Task: estimate the one-shot HSE06 on r2SCAN+rVV10 orbitals and geometries result for a slab model of the orthorhombic Pca21 HfO₂ (001) surface (free-standing, 3 cation layers) (polar along c, added OH⁻/H⁺ ion pairs at 1 per 26 Å² cell, anion on the positive face and cation on the negative) (remark: not checked against measurements; the bare film is only metastable).
Answer: energy change from the bare film (per pair of charges put on the faces, taking up H2O, negative if favorable) -3.305 eV

Task: estimate the LDA on r2SCAN+rVV10 geometries result for an unsupported (110) nanosheet comprising 6 cationic layers of t-Hf₀.₅Zr₀.₅O₂ (P42/nmc) (indexing cell: 3.6 × 3.6 × 5.2 Å, cation order: alternating Hf/Zr planes, HF coverage: 1 per 26 Å² cell on each face) (remark: not checked against measurements; the bare film is only metastable; it may have no barrier to the lower form; only metastable).
Answer: energy change from the bare film (per HF taken up, negative if favorable) -2.726 eV

Task: estimate the HSE06 on r2SCAN+rVV10 geometries result for a slab model of the orthorhombic Pca21 ZrO₂ (100) surface (free-standing, 6 cation layers) (polar axis ∥ c, double-sided HF adsorption at 1 per 26 Å² per face) (remark: not checked against measurements; the bare film is only metastable).
Answer: energy change from the bare film (per HF taken up, negative if favorable) -2.120 eV